crystal, system, theory, remark, result
aluminum in place of an molybdenum atom in amorphous Mo2C, mean over sites, r2SCAN, not checked against measurements; a learned potential made the glass, E_sub with μ_Al and μ_Mo set to the bulk elements -0.16 eV
Si/Ti-terminated (0001) face of Ti5Si3 with one carbon atom substituted at a top-layer silicon site, -, r2SCAN+rVV10 on rescaled rev-vdW-DF2 geometries, the same calculation in rev-vdW-DF2 missed its lab check on pure metals; the slab may have a lower magnetic state, "ΔE_sub for C replacing Si, with μ(C) = E(CH4, gas) − 2 E(H2, gas) and μ(Si) = E(solid Si) per atom 1.85 eV; energy change on moving the impurity to this site from an equivalent site 5.1 Å below the surface -1.34 eV"
I in place of one Nb atom 4.6 Å below the Nb(110) surface, -, rev-vdW-DF2, this method missed its lab check on pure metals, "substitution energy ΔE_sub (I source: HI gas minus 0.5 H2, Nb sink: solid Nb) 0.85 eV"
silicon in place of an tantalum atom in amorphous Ta2N, mean over sites, RPBE on r2SCAN geometries, not checked against measurements; a learned potential made the glass, E_sub with μ_Si and μ_Ta set to the bulk elements 1.11 eV
F in place of one Ir atom 2.2 Å below the Ir(111) surface, -, RPBE on rescaled rev-vdW-DF2 geometries, the same calculation in rev-vdW-DF2 missed its lab check on pure metals, "substitution energy ΔE_sub (F source: HF gas minus 0.5 H2, Ir sink: solid Ir) 4.41 eV; energy change on moving the impurity to this site from an equivalent site 4.4 Å below the surface -0.42 eV"
Zr in place of one Ru atom 4.2 Å below the Ru(0001) surface, -, RPBE on rescaled rev-vdW-DF2 geometries, the same calculation in rev-vdW-DF2 missed its lab check on pure metals, E_f(Zr_Ru) with respect to solid Zr and Ru -0.22 eV
"Ru-substituted tetragonal MoSi2(112) (Si-terminated, one Si → Ru, site depth 4.4 Å)", Ru relaxes off the site, BEEF-vdW on rescaled rev-vdW-DF2 geometries, the same calculation in rev-vdW-DF2 missed its lab check on pure metals, E_f(Ru_Si) with respect to solid Ru and Si 2.52 eV
substitutional Sb impurity at a lattice site 4.3 Å beneath the (111) surface of Rh, -, rev-vdW-DF2, this method missed its lab check on pure metals, ΔE for host + SbH3(g) → host with Sb in place of one Rh + 3/2 H2(g) + Rh(s) -1.69 eV